Computed values

- single In adatom on the Cu(111) surface: transition-state theory on PBEsol with r2SCAN+rVV10's prefactor (remark: the same calculation in r2SCAN+rVV10 missed its lab check on barriers; only a scale, as the barrier is under 3 kT) hopping rate per path in the easiest direction at 25 °C 2.4e+11 s⁻¹, hopping rate per path in the easiest direction at 100 °C 3.1e+11 s⁻¹, hopping rate per path in the easiest direction at 250 °C 4.1e+11 s⁻¹, hopping rate per path in the easiest direction at 400 °C 4.8e+11 s⁻¹